DFT results

| crystal | space group | case | method | common logarithm of the number of conduction electrons per cubic centimetre at 300 K | common logarithm of the dissolved donor density N_D in atoms per cubic centimetre | Fermi level position below the conduction band minimum at 300 K [eV] |
|---|---|---|---|---|---|---|
| BaLu2O4 | Pnma | put: donor, on: anion, density: saturated, kelvin: 300, level: hse06-edges | py-sc-fermi, on r2SCAN's energies with HSE06's band edges | 16.8 | 18.1 | 0.14 |